DFT results

AsPd₂ (Amm2) by r²SCAN → Pd 4d PDOS per atom integrated over occupied states 9.2, band center ε_4d − EF of occupied Pd states -3.15 eV, As 4s PDOS per atom integrated over occupied states 1.7, band center ε_4s − EF of occupied As states -11.68 eV, As 4p PDOS per atom integrated over occupied states 3.4, band center ε_4p − EF of occupied As states -4.69 eV
Ba₂Ca₁₂Ga₇ (P6̄) by r²SCAN → Ba 5p PDOS per atom integrated over occupied states 6.0, band center ε_5p − EF of occupied Ba states -14.12 eV, Ga 4s PDOS per atom integrated over occupied states 1.7, band center ε_4s − EF of occupied Ga states -5.63 eV, Ga 4p PDOS per atom integrated over occupied states 3.5, band center ε_4p − EF of occupied Ga states -0.89 eV
InNbO₆Ra₂ (Fm3̄m) by r²SCAN → In 5s PDOS per atom integrated over occupied states 0.6, DOS-weighted average of E − E_VBM over occupied In 5s states -5.15 eV, In 5p PDOS per atom integrated over occupied states 0.8, DOS-weighted average of E − E_VBM over occupied In 5p states -3.37 eV, Nb 4d PDOS per atom integrated over occupied states 2.6, DOS-weighted average of E − E_VBM over occupied Nb 4d states -3.04 eV
FeIn₄Ir₅ (P4/mmm) by r²SCAN → In 5p PDOS per atom integrated over occupied states 2.1, band center ε_5p − EF of occupied In states -4.56 eV
Ag₃Ba₂Te₄ (Cmce) by r2SCAN+rVV10 → Te 5p PDOS per atom integrated over occupied states 5.0, band center ε_5p − EF of occupied Te states -2.81 eV
Al₃Ca₄Si (Pmm2) by r²SCAN → Al 3p PDOS per atom integrated over occupied states 2.9, band center ε_3p − EF of occupied Al states -1.64 eV, Si 3p PDOS per atom integrated over occupied states 3.8, band center ε_3p − EF of occupied Si states -2.06 eV
Al2(Se2O5)(SeO3)2 (Pc) by r²SCAN → Al 3p PDOS per atom integrated over occupied states 0.7, DOS-weighted average of E − E_VBM over occupied Al 3p states -4.80 eV, Se 4p PDOS per atom integrated over occupied states 2.1, DOS-weighted average of E − E_VBM over occupied Se 4p states -4.94 eV, O 2p PDOS per atom integrated over occupied states 4.9, DOS-weighted average of E − E_VBM over occupied O 2p states -2.88 eV
Cs₂RuCl₆ (cesium hexachlororuthenate(IV)) (Fm3̄m) by r2SCAN+rVV10 → Cs 5p PDOS per atom integrated over occupied states 6.0, DOS-weighted average of E − E_VBM over occupied Cs 5p states -6.86 eV, Ru 4d PDOS per atom integrated over occupied states 6.2, DOS-weighted average of E − E_VBM over occupied Ru 4d states -3.43 eV, Cl 3p PDOS per atom integrated over occupied states 5.5, DOS-weighted average of E − E_VBM over occupied Cl 3p states -2.60 eV
Ga₃RuTi₂ (P6₃/mmc) by r²SCAN → Ga 4p PDOS per atom integrated over occupied states 2.4, band center ε_4p − EF of occupied Ga states -3.99 eV
PbZr(BO3)2 (R-3c) by r²SCAN → Pb 6s PDOS per atom integrated over occupied states 1.9, DOS-weighted average of E − E_VBM over occupied Pb 6s states -5.31 eV, Pb 6p PDOS per atom integrated over occupied states 0.8, DOS-weighted average of E − E_VBM over occupied Pb 6p states -3.24 eV, Zr 4d PDOS per atom integrated over occupied states 1.7, DOS-weighted average of E − E_VBM over occupied Zr 4d states -3.94 eV
Co₇Sc₄Si₆ (Im3̄m) by r²SCAN → Sc 3d PDOS per atom integrated over occupied states 2.0, band center ε_3d − EF of occupied Sc states -2.43 eV, Co 3d PDOS per atom integrated over occupied states 8.0, band center ε_3d − EF of occupied Co states -1.72 eV, Si 3p PDOS per atom integrated over occupied states 3.1, band center ε_3p − EF of occupied Si states -3.40 eV
Co₅GaMn₄ (P4/mmm) by r²SCAN → Ga 4p PDOS per atom integrated over occupied states 2.6, band center ε_4p − EF of occupied Ga states -4.12 eV
Cs₂F₅ORbV (I4mm) by r2SCAN+U → Cs 5p PDOS per atom integrated over occupied states 6.0, DOS-weighted average of E − E_VBM over occupied Cs 5p states -7.64 eV, Rb 4p PDOS per atom integrated over occupied states 6.0, DOS-weighted average of E − E_VBM over occupied Rb 4p states -9.87 eV, V 3d PDOS per atom integrated over occupied states 2.9, DOS-weighted average of E − E_VBM over occupied V 3d states -3.34 eV
Fe₂Pt (C2/m) by r²SCAN → Fe 3d PDOS per atom integrated over occupied states 6.6, band center ε_3d − EF of occupied Fe states -3.05 eV, Pt 5d PDOS per atom integrated over occupied states 9.1, band center ε_5d − EF of occupied Pt states -3.89 eV
GeRhSc (Ima2) by r²SCAN → Ge 4p PDOS per atom integrated over occupied states 3.1, band center ε_4p − EF of occupied Ge states -3.22 eV
YMgNi17 (R3m) by r²SCAN → Y 4d PDOS per atom integrated over occupied states 2.3, band center ε_4d − EF of occupied Y states -2.97 eV, Ni 3d PDOS per atom integrated over occupied states 8.8, band center ε_3d − EF of occupied Ni states -2.19 eV
C₁₂H₂₂Au₂Cl₆F₄P₂ (C2/m) by r2SCAN+rVV10 → H 1s PDOS per atom integrated over occupied states 0.8, DOS-weighted average of E − E_VBM over occupied H 1s states -5.12 eV, Cl 3p PDOS per atom integrated over occupied states 5.3, DOS-weighted average of E − E_VBM over occupied Cl 3p states -1.86 eV, F 2p PDOS per atom integrated over occupied states 5.3, DOS-weighted average of E − E_VBM over occupied F 2p states -5.75 eV
Au₄Ga₂Sc₃ (C2/m) by r²SCAN → Ga 4p PDOS per atom integrated over occupied states 2.7, band center ε_4p − EF of occupied Ga states -3.20 eV
B₂MoRu₅Zr₂ (P4/mbm) by r²SCAN → B 2p PDOS per atom integrated over occupied states 2.5, band center ε_2p − EF of occupied B states -4.38 eV
LaNpO₈Y₂ (P2/m) by r²SCAN → La 5d PDOS per atom integrated over occupied states 1.1, DOS-weighted average of E − E_VBM over occupied La 5d states -2.71 eV, La 4f PDOS per atom integrated over occupied states 0.3, DOS-weighted average of E − E_VBM over occupied La 4f states -1.46 eV, Y 4d PDOS per atom integrated over occupied states 1.1, DOS-weighted average of E − E_VBM over occupied Y 4d states -2.96 eV
AlF₆La (Fm3̄m) by r²SCAN → F 2p PDOS per atom integrated over occupied states 5.6, DOS-weighted average of E − E_VBM over occupied F 2p states -1.31 eV
As₂BaPd₂ (P4/nmm) by r²SCAN → Ba 5p PDOS per atom integrated over occupied states 6.0, band center ε_5p − EF of occupied Ba states -13.17 eV, Pd 4d PDOS per atom integrated over occupied states 9.3, band center ε_4d − EF of occupied Pd states -3.17 eV, As 4s PDOS per atom integrated over occupied states 1.7, band center ε_4s − EF of occupied As states -11.01 eV
MnS₅Sr₂Y (Cmc2₁) by r²SCAN → Y 4d PDOS per atom integrated over occupied states 1.8, Mn 3d PDOS per atom integrated over occupied states 5.3, DOS-weighted average of E − E_VBM over occupied Mn 3d states -2.80 eV, S 3p PDOS per atom integrated over occupied states 5.0, DOS-weighted average of E − E_VBM over occupied S 3p states -2.24 eV
CoPt2Se6 (C2/m) by r2SCAN+rVV10 → Co 3d PDOS per atom integrated over occupied states 7.7, band center ε_3d − EF of occupied Co states -1.48 eV, Pt 5d PDOS per atom integrated over occupied states 8.4, band center ε_5d − EF of occupied Pt states -3.98 eV, Se 4p PDOS per atom integrated over occupied states 4.3, band center ε_4p − EF of occupied Se states -3.30 eV